When the WAl (111) surface [Fd3̄m] (10.8 Å slab) is calculated with DFT (LDA), the work function is 4.73 eV.
When the NiCu₃ (110) surface [P4/mmm] (8.8 Å slab) is calculated with DFT-PBEsol, the work function is 4.85 eV.
We ran HISS on a (110) slab of Fe₃PtNi₂ (thickness ≈ 7 Å, indices referred to the ordered cell, Ru substituted for the outermost Fe) (remark: doubtful) and found that its work function is 4.88 eV.
When a (100) slab of La₂Ru₂Ga₂C (thickness ≈ 13 Å, indices referred to the ordered cell, Al substituted for the outermost Ga) is calculated with DFT-PBEsol, the work function is 3.76 eV.
We ran DFT-r2SCAN on the Sc₃Se (001) surface [Cmcm] (16.9 Å slab) and found that its work function is 3.16 eV.
We ran DFT-PBEsol on the YPt₅Al₂ (100) surface [I4/mmm] (8.1 Å slab) and found that its work function is 4.49 eV.
When the Ta₂WMo₂ (010) surface [Fmm2] (9.1 Å slab) is calculated with DFT-r2SCAN, the work function is 4.74 eV.
When the (10-10) surface of Ru5Ir [P-62m] (16.2 Å film) is calculated with r²SCAN+SOC, the work function is 4.39 eV.